crystal	space group	system	method	remark	computed electronic band gap [eV]	experimental value
IrNi₆	R3̄m, no. 166	-	GAM	-	0.00	-
TiPt₂S₃Se₃	R3, no. 146	-	hybrid DFT (HSE06)	-	1.51	-
TaGe	P6₃/mmc, no. 194	-	hybrid DFT (HSE06)	-	0.00	-
cubic BaSi₂	-	biaxial ε∥ = +2.4%, (001) plane	GW (G₀W₀@r2SCAN)	doubtful	0.28	unstrained BaSi2 (phase not stated): band gap = 1.3 eV (indirect, approximate)
Mg₃Hg₃Se₅Te	P3m1, no. 156	keeping the Cd₃Hg₃Se₅Te lattice	r2SCAN0	-	0.93	-
Mg2CdHgTe4	I-4	+3% biaxial strain in the (001) plane, other dimensions held	WC	-	0.94	-
Hf₂Ni₂GaBi	P4̄m2, no. 115	-	CAM-B3LYP	-	2.42	-
PbBPO₅	P3₁21, no. 152	biaxial ε∥ = +2.4%, (101̄0) plane	hybrid DFT (HSE06)	-	5.87	-